Calculated properties

CdBr₂ (0001) [P6₃mc] [4H polytype]/AlP (111)A [F4̄3m] interface by r2SCAN+rVV10 with HSE06 band edges → valence-band edge of CdBr₂ above that of AlP -3.13 eV, conduction-band edge of CdBr₂ above that of AlP -1.51 eV
VIr₃ (110) [Pm3̄m]/TaNi₂ (001) [I4/mmm] interface by r2SCAN+rVV10 → work of separation 5.13 J/m², shortest nearest-neighbour distance across the interface 2.32 Å, work function difference (VIr₃ minus TaNi₂) -0.369 eV